Calculations on Mn2Mo2Fe (P4/m) ((1+1) SL) with r2SCAN meta-GGA (remark: doubtful) yield an electronic density of states near the Fermi level (within about 0.4 eV) of 0.827 states/eV per atom, a spin polarisation near the Fermi level of 29.39 % and a largest local spin magnetic moment μ_spin of 2.556 Bohr magnetons.

With DFT (PBEsol), we obtain for epsilon1-Cu3Ge (Pmmn) an electronic density of states near the Fermi level (within about 0.4 eV) of 0.271 states/eV per atom.